First-principles data

N on O's site with added H near the interface of amorphous HfO2 on amorphous InGaZn4O7, 0.5 Å into the amorphous InGaZn4O7 from interface 1 | TASK (remark: one site in one model; the glass itself may hold the carrier; the passivant doesn't stay bonded at the defect; its depth differs with its charge; the same calculation in HSE06 missed its lab check) | (+3/+2) charge transition level above the VBM of amorphous InGaZn4O7: 0.55 eV | (+3/0) charge transition level above the VBM of amorphous InGaZn4O7: 0.56 eV | (+2/0) charge transition level above the VBM of amorphous InGaZn4O7: 0.57 eV
near-interfacial V_O in an amorphous Al2O3/InGaZn4O7 bilayer, both layers amorphous, 0.2 Å deep in the a-InGaZn4O7 layer measured from interface 2, bonded to 1 Al, 1 In and 1 Zn | TASK (remark: one site in one model; a metastable level in HSE06; the glass itself may hold the carrier; a lower structure may be missing; the same calculation in HSE06 missed its lab check) | (+2/+1) charge transition level above the VBM of amorphous InGaZn4O7: 2.02 eV